DFT (r2SCAN) predicts that CoNi2Rh [No. 119] has a net magnetization of 1.13 μB per atom.

DFT (r2SCAN) gives Sr8AuZn2 [No. 2] a net magnetization of 0.00 μB per atom.

r2SCAN+U predicts that TlCoF5 [C2/c] has a net magnetization of 0.00 μB per atom.

DFT (r2SCAN) predicts that Cs3NpO4(OH)2·3H2O [No. 15] has a net magnetization of 0.00 μB per atom.